Calculated properties

With r2SCAN, we obtain for CaAuBi (P63mc) an average DOS within approximately ±0.2 eV of the Fermi level of 0.103 states/eV per atom.

Calculations on ordered Ta3Te1.5S0.5 (No. 38) (under uniaxial strain of -3% in the [010] direction) with optB86b-vdW yield an average DOS within approximately ±0.2 eV of the Fermi level of 0.605 states/eV per atom.

Calculations on SrMgAgSn2 (I-4m2) (-1.5% uniaxial strain along [001]) with HSE06 yield an average DOS within approximately ±0.2 eV of the Fermi level of 0.195 states/eV per atom, a strain energy of 1.679 meV per atom and a σ_uniaxial (tensile > 0) of -1.307 GPa.

With vdW-DF3-opt2, we obtain for Ti4C (I41/amd) (on the lattice of V4C) an average DOS within approximately ±0.2 eV of the Fermi level of 0.951 states/eV per atom.

Calculations on Cu3Ru5 (No. 38) with LDA yield an average DOS within approximately ±0.2 eV of the Fermi level of 1.117 states/eV per atom.

Calculations on MgLa2Al (Fm-3m) with MS2 yield an average DOS within approximately ±0.2 eV of the Fermi level of 0.788 states/eV per atom and a Fermi velocity averaged over the Fermi surface of 2.601 10⁵ m/s.

With BLYP, we obtain for AlNi3Ti2 (No. 123) (with the lattice vectors of Ti2Ru3Al) an average DOS within approximately ±0.2 eV of the Fermi level of 1.110 states/eV per atom.

Calculations on AgCuZr6 (No. 200) with PBEsol yield an average DOS within approximately ±0.2 eV of the Fermi level of 1.302 states/eV per atom, a shear modulus (VRH average) of 39.63 GPa, a modulus of elasticity (Hill average) of 106.2 GPa, a C11 of 199.0 GPa, a C12 of 66.13 GPa and a C44 of 27.65 GPa.

With SCAN, we obtain for MoTi3 (No. 38) an average DOS within approximately ±0.2 eV of the Fermi level of 1.281 states/eV per atom and a Fermi velocity averaged over the Fermi surface of 2.550 10⁵ m/s.

With BEEF-vdW, we obtain for SnScMg2 (No. 123) (under 2 GPa) an average DOS within approximately ±0.2 eV of the Fermi level of 0.379 states/eV per atom and a Fermi velocity averaged over the Fermi surface of 6.304 10⁵ m/s.

Calculations on Pb3Ge5 (No. 38) (+2.25% biaxial (010) strain at constant perpendicular cell length) with WC yield an average DOS within approximately ±0.2 eV of the Fermi level of 0.241 states/eV per atom.

Calculations on CdEu4Ba (No. 123) with PBEsol yield an average DOS within approximately ±0.2 eV of the Fermi level of 1.570 states/eV per atom, a spin polarization ratio near the Fermi energy of 50.66 %, a shear modulus (VRH average) of 11.58 GPa, a modulus of elasticity (Hill average) of 28.49 GPa, a C11 of 33.27 GPa and a C12 of 6.53 GPa.

With HISS, we obtain for V3Ga (Pm-3n) (on the lattice of Nb3Ga) an average DOS within approximately ±0.2 eV of the Fermi level of 0.283 states/eV per atom, a spin polarization ratio near the Fermi energy of 28.16 % and a maximum spin magnetic moment on a single atom of 1.857 Bohr magnetons.

Calculations on RuTi3 (No. 63) with mBEEF yield an average DOS within approximately ±0.2 eV of the Fermi level of 0.906 states/eV per atom.

Calculations on Cu2GeS2Se (Imm2) (-1% biaxial strain in the (001) plane) with LDA yield an average DOS within approximately ±0.2 eV of the Fermi level of 0.049 states/eV per atom, a strain energy of 1.129 meV per atom and an average in-plane normal stress (+ tensile, − compressive) of -0.984 GPa.

Calculations on L12 TiCo3 (Pm-3m) (+2.4% biaxial strain in the (110) plane, other dimensions held) with PBEsol yield an average DOS within approximately ±0.2 eV of the Fermi level of 1.181 states/eV per atom, a Fermi velocity averaged over the Fermi surface of 2.320 10⁵ m/s, a spin polarization ratio near the Fermi energy of -70.63 %, a maximum spin magnetic moment on a single atom of 1.105 Bohr magnetons, a strain energy of 17.22 meV per atom and an average in-plane normal stress (+ tensile, − compressive) of 10.33 GPa.

Calculations on GaCoGe (No. 216) with OFR2 yield an average DOS within approximately ±0.2 eV of the Fermi level of 0.645 states/eV per atom and a Fermi velocity averaged over the Fermi surface of 5.887 10⁵ m/s.

With mBEEF, we obtain for PtNi2Si4 (R-3m) an average DOS within approximately ±0.2 eV of the Fermi level of 0.256 states/eV per atom.

Calculations on WHfSi2 (P21/m) with optB88-vdW yield an average DOS within approximately ±0.2 eV of the Fermi level of 0.325 states/eV per atom.

With r2SCAN, we obtain for Ru2NiAl3 (Cmmm) an average DOS within approximately ±0.2 eV of the Fermi level of 0.234 states/eV per atom, a polarization-averaged intraband plasma energy of 4.978 eV and a direction-averaged ρλ of 15.10 10⁻¹⁶ Ω m².

With r2SCAN, we obtain for MoNb2Hf (No. 123) (applied [001]–[100] shear of +1.5%) an average DOS within approximately ±0.2 eV of the Fermi level of 1.164 states/eV per atom, a Fermi velocity averaged over the Fermi surface of 4.281 10⁵ m/s, a strain energy of 0.120 meV per atom and a shear stress component of 0.267 GPa.

Calculations on HfTi3C3N (No. 38) with r2SCAN+D3(BJ)-ATM+SOC yield an average DOS within approximately ±0.2 eV of the Fermi level of 0.211 states/eV per atom.

With LDA, we obtain for TiV2Mo (Fm-3m) (on the lattice of TiNb2Mo) an average DOS within approximately ±0.2 eV of the Fermi level of 2.003 states/eV per atom, a Fermi velocity averaged over the Fermi surface of 3.188 10⁵ m/s and a maximum spin magnetic moment on a single atom of 0.000 Bohr magnetons.

Calculations on NiNb4 (No. 69) (under 4 GPa) with optB86b-vdW yield an average DOS within approximately ±0.2 eV of the Fermi level of 0.975 states/eV per atom.

With r2SCAN, we obtain for PtGeSi (No. 189) (remark: doubtful: it relaxed to a cell whose proportions differ from the given one's by over 8%) an average DOS within approximately ±0.2 eV of the Fermi level of 0.414 states/eV per atom.

With HSEsol, we obtain for ZnAgCaSi2 (No. 119) (ε_biax = -1.5% in the (001) plane) an average DOS within approximately ±0.2 eV of the Fermi level of 0.147 states/eV per atom, a strain energy of 4.245 meV per atom and an average in-plane normal stress (+ tensile, − compressive) of -2.665 GPa.

Calculations on Sn2Cu2Eu (No. 12) with r2SCAN yield an average DOS within approximately ±0.2 eV of the Fermi level of 0.942 states/eV per atom, a spin polarization ratio near the Fermi energy of 59.03 % and a maximum spin magnetic moment on a single atom of 6.836 Bohr magnetons.

Calculations on La3SnO (Pm-3m) (+0.8% biaxial strain in the (001) plane) with LDA yield an average DOS within approximately ±0.2 eV of the Fermi level of 0.911 states/eV per atom, a strain energy of 1.609 meV per atom and an average in-plane normal stress (+ tensile, − compressive) of 1.193 GPa.

Calculations on ordered Hf0.5Ti0.5SeTe (No. 6) (ε_biax = +0.5% in the (100) plane) with HSE06+D3(BJ) yield an average DOS within approximately ±0.2 eV of the Fermi level of 0.177 states/eV per atom, a strain energy of 0.527 meV per atom and an average in-plane normal stress (+ tensile, − compressive) of 0.630 GPa.

With r2SCAN, we obtain for fluorite-type Sn2Pt (No. 225) (ε_biax = -1% in the (111) plane) an average DOS within approximately ±0.2 eV of the Fermi level of 0.316 states/eV per atom, a Fermi velocity averaged over the Fermi surface of 9.160 10⁵ m/s, a strain energy of 1.372 meV per atom and an average in-plane normal stress (+ tensile, − compressive) of -0.942 GPa.

With LDA, we obtain for CoTeI (No. 59) (ε = +2.4% along [100], all other strain components zero) an average DOS within approximately ±0.2 eV of the Fermi level of 0.490 states/eV per atom, a strain energy of 5.922 meV per atom and a σ_uniaxial (tensile > 0) of 3.100 GPa.

Calculations on CuPdP (P4/nmm) with r2SCAN yield an average DOS within approximately ±0.2 eV of the Fermi level of 0.531 states/eV per atom, a polarization-averaged intraband plasma energy of 5.665 eV, a free-carrier plasma energy in the ab plane of 5.905 eV, a ħω_p,c of 5.152 eV, a direction-averaged ρλ of 9.158 10⁻¹⁶ Ω m² and a (ρλ)_ab of 8.436 10⁻¹⁶ Ω m².